HSE predicts that CdInAlTe$_4$ (#82) has a calculated band gap of 2.12 eV.

HSE06, on the structure from r²SCAN predicts that PbGdFeTiO$_6$ (#4) has an electronic permittivity in HSE06 of 5.79.

HSE predicts that Cs2(NO3)(N3) (P21) has a calculated band gap of 3.75 eV.

r²SCAN+U gives Ni$_5$O$_8$ (#186) a largest atomic moment of 1.68 μB, a magnetisation of 0.00 T and a lead of parallel spins over the best other order of -85 meV per magnetic atom.

HSE06+D3 gives CaMg$_2$Bi$_2$ (#166) a net magnetic moment of 0.00 μB per atom.

Meep, on r²SCAN+rVV10 predicts that HgIn6Te4 (P-1) has a contrast of the mask's dense lines of 93.2 % and a mask's difference in best focus between two pitches of 15.9 nm.

HSE gives ordered Mg$_{0.4}$Hg$_{0.2}$Zn$_{0.4}$Se (#119) (temperature: 300) a lattice thermal conductivity along c at 300 K by the Boltzmann equation in HSE06 of 1.97 W/(m K).

r²SCAN gives K$_4$Mg$_2$TiNiAs$_4$ (#23) a formation energy of -0.70 eV per atom.

HSE06+D3 predicts that Zn$_4$GaSbTe$_4$ (#160) has a formation energy of -0.45 eV per atom.

r²SCANh gives delafossite copper scandium oxide (#166) a formation energy of -2.64 eV per atom.

r²SCAN gives Fe$_4$RuSi$_5$ (#166) (spin-orbit: if heavy) a logarithmic mean energy of the phonons that couple in r2SCAN, with any correction for spin-orbit coupling of 17.8 meV and a product of λ and the phonons' mean square energy in r2SCAN, with any correction for spin-orbit coupling of 43 meV².

r²SCAN+rVV10 gives CoWTe$_4$ (#11) a net magnetic moment of 0.00 μB per atom.

HSE06, on the structure from r²SCAN+D4, of the electrons alone, at long wavelengths predicts that 2H-tungsten ditelluride has a birefringence in HSE06 of 1.334 and a refractive index in HSE06 of 3.691.

r²SCAN gives LiAlSiS$_4$ (#82) a volume of 21.3 Å³ per atom.

r²SCAN predicts that VTcTe (#216) has an electronic permittivity by r2SCAN of 30.05.

r²SCAN+rVV10 gives Cu2WSe4 (I-42m) a net magnetic moment of 0.00 μB per atom.

r²SCAN gives the PbAs$_2$O$_6$ (0001) surface (#162) (remark: may be polar) a surface energy of 1.79 J/m².

HSE predicts that Cs$_2$WO$_3$S (#147) has a calculated least direct gap of 4.47 eV and a calculated band gap with spin-orbit coupling of 4.37 eV.

r²SCAN predicts that Al$_3$Ge$_2$Sb$_2$ (#146) has a volume of 26.8 Å³ per atom.

DD-r²SCANH with spin-orbit coupling predicts that In2Al3Sb5 (C2221) has a calculated band gap of 1.42 eV.

r²SCAN+rVV10 gives the Dy$_9$H$_{11}$S$_8$ (10-11) surface (#166) (another cut) (remark: may be polar) a surface energy of 1.49 J/m².

r²SCAN gives Fe$_2$BiO (#141) a net magnetic moment of 0.00 μB per atom.

r²SCANh gives Sc$_3$AlTa$_4$O$_{16}$ (#2) a calculated least direct gap of 3.96 eV, a density of 6.91 g/cm³ and an energy above competing phases of 56 meV/atom.

r²SCAN predicts that Bi2MoO6 (Pca21) has a density of 8.08 g/cm³, an energy above competing phases of -18 meV/atom and a cohesive energy of 4.77 eV/atom. In experiments on it, the density is 8.281 g/cm³ (koechlinite, X-ray density).